Simulation summary

Q: What does r²SCAN+rVV10 give for Ag8Hg16PdIn7Se32 [P1]?
A: The compression modulus is 46 GPa.

Task: estimate the LDA result for Cu24Al7Pb [Imm2].
Answer: compression modulus 162 GPa

Q: What does LDA give for orthorhombic Ta-Sn compound TaSn₂ [Fddd, No. 70]?
A: The compression modulus is 121 GPa.

Q: What does r²SCAN+D4 give for niobium trisulfide-I?
A: The compression modulus is 43 GPa.

Task: estimate the r2SCAN result for rhombohedral Ta-Zn compound Ta₆Zn₇ [R3̄m, No. 166].
Answer: compression modulus 180 GPa

Task: estimate the r2SCAN result for orthorhombic lanthanum rhodium silicide LaRh₅Si₂ [Immm, No. 71].
Answer: compression modulus 179 GPa

Q: What does r2SCAN give for orthorhombic Ni-In-Al compound Ni₅InAl₂ [Cmmm, No. 65]?
A: The compression modulus is 172 GPa.

Task: estimate the r2SCAN result for Ca2Mn2As2O [C2/m].
Answer: compression modulus 63 GPa

Q: What does r²SCAN+rVV10 give for tetragonal TaCd₇Zn₈Sn₁₆Sb₃₂ [P4̄, No. 81]?
A: The compression modulus is 46 GPa.

Q: What does r2SCAN give for Fe4BeSi2B [I4/mcm]?
A: The compression modulus is 181 GPa.

Task: estimate the r²SCAN+U result for monoclinic manganese vanadium oxide Mn₅V₄O₁₂ [C2/c, No. 15].
Answer: compression modulus 168 GPa

Task: estimate the r2SCAN result for monoclinic tin iridium selenide SnIrSe [P2₁/c, No. 14].
Answer: compression modulus 131 GPa